Computed values

crystal	symmetry	functional	n-type DOS effective mass [mₑ]	300 K effective density of conduction-band states N_C [cm^-3]	spacing of the two lowest CBs [eV]	hole eff. mass [mₑ]	m*_DOS,h [mₑ]	valence band effective density of states N_v at 300 K [cm^-3]
KLi2AcSb2	P-3m1	r²SCAN+rVV10	1.9	6.5e+19	1.41	0.49	0.97	2.4e+19
orthorhombic Bi₂CdGeO₆	Pbcn	r2SCAN	0.39	6.1e+18	1.10	2.8	3.7	1.8e+20